Simulation summary

rhombohedral germanium(II) telluride, antimony on the germanium site (Sb_Ge) / hybrid DFT (HSE06) / distance from the Sb atom to its nearest neighbour, Te (charge +1) 2.87 Å / displacement of the Sb atom from the lattice site (charge +1) 0.01 Å
one added water molecule (whole or as two hydroxyls) in amorphous In-Ga oxide (In:Ga = 1:2) / HISS (remark: a learned potential made the glass; not checked against measurements, and a related check on crystals missed) / standard deviation over sites beside voids of the energy as two hydroxyls less that as the whole molecule 0.52 eV
2×1-reconstructed Si(001), otherwise H-terminated, reaction SiH2Cl2(g) → SiH2Cl* + Cl* (dissociative adsorption; SiH2Cl goes to the C atom and Cl to the Si atom) at the two atoms of one dimer (bare Si and bare C), 2.36 nm² supercell / ωB97M-V//r2SCAN+rVV10 (remark: r2SCAN+rVV10 missed its lab check on barriers) / activation barrier (from the adsorbed state) 0.08 eV / transition-state energy (relative to the separated reactants) -0.46 eV / reverse barrier 2.07 eV / overall barrier (largest rise from any state to a later one) 0.08 eV
Cl substituting for Si at the metastable form of the coincidence interface of Si-terminated NiSi2(111) with O-terminated α-quartz SiO2(0001), one solute atom per 0.88 nm², matched at 7:4 surface cells, rotated by 19.1°, SiO2 strained by 2.4% and 2.4% / RPBE (remark: the same calculation in r2SCAN missed its lab check; an idealized interface, with no sites tried inside the SiO2; the partner has distorted; the clean interface may be only metastable; the conductor would break within itself first; the fracture surfaces are metastable; the bare oxygen-rich face may have a lower form) / Rice-Wang change in the work of separation per solute atom (negative if embrittling) (solute on the NiSi2 fracture surface) -1.55 eV
N interstitial in a TiN(001)/amorphous Al₂O₃/TiN(001) stack, interface 1, 1.7 Å from the electrode's surface plane, 8.6×10¹³ /cm² / DFT (r2SCAN) (remark: one site in one model; includes a wider rearrangement of the stack; not checked against measurements) / formation energy at the electrode's Fermi level (against N2 molecules) 0.73 eV
monoclinic hafnium dioxide, pair made of the nitrogen interstitial and silicon on the hafnium site (Nᵢ–Si_Hf), charge 0, spin 1/2, about C1 symmetry, nucleus: Hf with 7 O at 2.00 to 2.19 Å, 3.07 Å from the atom with the most spin / DD-PBE0 on HSE06 geometries (remark: this charge is never the stable one; the isotropic part lacks core polarization) / isotropic ¹⁷⁷Hf hyperfine coupling a 20.0 MHz / axial ¹⁷⁷Hf hyperfine coupling b (A∥ = a + 2b) 2.56 MHz
a 3-atom Sn cluster on α-cristobalite SiO2(101) with 4.9 single silanols per nm², unreacted with the surface / rev-vdW-DF2 (remark: the same calculation in r2SCAN+rVV10 missed its lab check; may include a change of the surface itself; the flat form isn't level) / energy of the heaped or upright form less the flat-lying form 0.07 eV
a free-standing (100) film of 6 cation layers cut from polar orthorhombic (Pca21) Hf0.5Zr0.5O2, polar axis c, Hf and Zr in alternate planes, bare / r2SCAN+rVV10 (remark: not checked against measurements) / mean bond length of O bound to 2 cations (at the polarization's negative face) 2.02 Å / mean Bader charge of O bound to 2 cations (at the polarization's negative face) -1.27 e / mean bond length of O bound to 3 cations (at the polarization's negative face) 2.08 Å / mean Bader charge of O bound to 3 cations (at the polarization's negative face) -1.31 e / mean bond length of O bound to 4 cations (at the polarization's negative face) 2.23 Å / mean Bader charge of O bound to 4 cations (at the polarization's negative face) -1.35 e
Si(110) surface with all other sites capped by H, band of the symmetric Si-H stretch of SiH2 bonded to C and Si (one mode per cell) at the reacting site before the step SiH2CH3* → SiH* + CH4(g) (at two bonded surface atoms (Si-SiH2CH3 and Si-H)), 1.3 nm² surface cell / r2SCAN+rVV10 / mean length of the stretching bonds 1.486 Å / Cartesian force constant between the bond's two atoms (along the bond) 16.4 eV/Å²
rhombohedral IGZO [R3m], sodium on the zinc site (Na_Zn), ordered host, defect in charge state -1 / hybrid DFT (HSE06) (remark: its small supercell probably lowers the symmetry) / distance from Na to O (the nearest O) 2.15 Å / stretching force constant between Na and O (the nearest O) 4.0 eV/Å² / distance from Na to O (the 2nd to 4th nearest O) 2.18 Å / stretching force constant between Na and O (the 2nd to 4th nearest O) 3.4 eV/Å² / distance from Na to O (the 5th nearest O) 2.46 Å / stretching force constant between Na and O (the 5th nearest O) 0.1 eV/Å²
Si(OSiH₃)₂(CH₃)–OSiH₃ + H₃PO₄ (aqueous Si–O cleavage, low-k organosilicate cluster model), plus 3 explicit H2O, etchant conc. 1 M, proceeding associatively / B3LYP-D4/C-PCM (remark: this method missed its lab check) / Gibbs energy rise at 25 °C (between the two points that set ωB97M-V's barrier) 90.8 kJ/mol
alpha-aluminium oxide, platinum on the aluminum site (Pt_Al), q = +1, defect density 1×10²⁰ cm⁻³, without phonon-carrier scattering, orientational average / HSE06 (partly with r2SCAN force constants) + T-matrix and Boltzmann transport (remark: the same calculation in r2SCAN missed its lab check on dopants that give free carriers; the defect's scattering is probably a little low) / lattice thermal conductivity at 300 K (with only the defect's force-constant change) 34.5 W/(m K)
SiH4 adsorbed on bare Co(0001), coverage 1.19 per nm², reacted: split into SiH3 (on Co) and H (on Co), 1 Si-H bond opened / RPBE (remark: the same calculation in r2SCAN+rVV10 missed its lab check) / reactive adsorption energy from the gas (negative if exothermic) -1.33 eV
the reaction Al(acac)(CH3)2* → Al(CH3)2* + acac* on Al/Sc-terminated Al3Sc(111), acac: acetylacetonate / harmonic transition-state theory on r2SCAN+rVV10//rev-vdW-DF2 (remark: the same calculation in rev-vdW-DF2 missed its lab check on barriers; an earlier saddle may be higher) / log10 of the forward rate constant in s⁻¹ (200 °C) 9.3 / log10 of the forward rate constant in s⁻¹ (300 °C) 10.0 / log10 of the forward rate constant in s⁻¹ (400 °C) 10.4 / log10 of the backward rate constant in s⁻¹ (300 °C, per site at unit coverages) 9.1 / log10 of the reaction probability per collision from the gas (300 °C) 0.0
one Ni atom on free-standing monolayer 1H-MoS2 with Re in place of one Mo, at the transition state for passing through / r2SCAN+rVV10 / distance from the sheet's mid-plane 0.00 Å / Bader charge of Ni 0.25 e / Hirshfeld moment of Ni 0.23 μB / net spin moment 1 μB / shortest Ni-Mo distance 2.22 Å / shortest Ni-Re distance 2.23 Å
reaction Ni(tmeda)(CH3)Cl* → Ni(tmeda)Cl* + CH3* on Al/Ni-terminated NiAl(110), tmeda: tetramethylethylenediamine / harmonic transition-state theory on rev-vdW-DF2 (remark: this method missed its lab check on barriers; a bond is so stretched that an adsorbate may be little more than its pieces; the saddle has no imaginary mode on a rigid slab) / log10 of the forward rate constant in s⁻¹ (200 °C) 12.2 / log10 of the forward rate constant in s⁻¹ (300 °C) 12.3 / log10 of the forward rate constant in s⁻¹ (400 °C) 12.5
Cu in place of one Si atom in the top plane of the Co/Si-terminated CoSi2(110) surface / rev-vdW-DF2 (remark: this method missed its lab check on pure metals) / substitution energy (Cu taken from solid Cu, Si returned to solid Si) 0.90 eV / segregation energy (from the like site 3.8 Å deep, negative if this site is favored) -0.48 eV
Σ3 (551̄)/(117)[11̄0] ATGB in fcc Ir / RPBE (remark: the same calculation in r2SCAN missed its lab check) / grain boundary energy 1.140 J/m²
silicon–hydrogen bond scission in SiF₃-H on reaction with OH⁻ under aqueous conditions, plus 3 explicit H2O, etchant conc. 1 M, proceeding associatively / ωB97M-V/C-PCM//B3LYP-D4 (remark: this method missed its lab check; no saddle was found, so a constrained structure stands in for it) / Gibbs energy of the first transition state relative to the separated reactants (Si-O forms and H transfer, 25 °C) 36.7 kJ/mol
amorphous SiCN:H with a hydrogen content of 39 at.% (simulation cell Si₃₆N₂₂C₂₈H₅₄), one CO2 molecule, single-cell bottleneck, center-to-nearest-atom distance 1.96 Å in the pristine glass, closest approach 2.12 Å between C and H / rev-vdW-DF2 on r2SCAN+rVV10 geometries (remark: not checked against measurements; the glass is a bond-switching model; for the intact gas, which may also react with the glass) / barrier to permeation (highest point of the easiest path through the glass, relative to the free gas) 0.42 eV / barrier to diffusion (highest point of the easiest path through the glass, relative to the lowest site) 0.70 eV
amorphous In-Ga-Zn oxide (In:Ga:Zn = 10:1:1), H atom (of a hydroxyl; nearest O at 1.003 and 1.62 Å; its O has Zn at 2.13 Å (which has 5 O), In at 2.20 Å (6 O), In at 2.28 Å (5 O)) at interstitial H (charge +1; as a hydroxyl; nearest metals Zn at 2.4 Å, In at 2.6 Å, Ga at 2.6 Å, In at 2.7 Å and In at 2.8 Å) / HSE06 on r2SCAN geometries (remark: such values missed their lab check, which had only other elements; a learned potential made the glass) / quadrupole coupling C_Q of ²H 0.184 MHz / field-gradient asymmetry η 0.04
aqueous cleavage of the Ge-S bond of Ge(OH)3-SGeH3 (a cluster model of sulfur-passivated germanium) by H3PO4, plus 3 explicit H2O, etchant conc. 1 M, proceeding associatively / PBE0-D3(BJ)/SMD//B3LYP-D4 (remark: this method missed its lab check) / Gibbs energy barrier at 25 °C (largest rise from the reactants or any minimum reached first) 73.9 kJ/mol / log10 of the Eyring rate per bond in s⁻¹ (25 °C, 1 mol/L of etchant) -0.2
cyclo-CH₂CH₂CH₂CHCH_ads at the Al/Ir-terminated IrAl(110) surface / r2SCAN+rVV10//rev-vdW-DF2 (remark: the same calculation in rev-vdW-DF2 missed its lab check) / adsorption energy (negative if bound) -1.65 eV / formation energy (against CH4(g) and H2(g)) 3.77 eV
elementary step MoCl₄* → MoCl₃* + Cl* on NH-covered Mo(110) with 7.1 preadsorbed NH per nm², supercell area of 1.12 nm² / rev-vdW-DF2 (remark: the layer has a lower arrangement that the search missed; the barrier may be far too high, as the path may not begin at the reactant's lowest pose; the layer rearranges into a higher form than its reference, and a lower one may exist; the search may have missed a lower arrangement of the layer) / Mo-Cl distance in the transition state (breaking bond) 2.84 Å / magnitude of the transition state's imaginary frequency (rigid slab) 67 cm-1 / net Bader charge on the adsorbate in the transition state -1.68 e / zero-point correction to the forward barrier -0.02 eV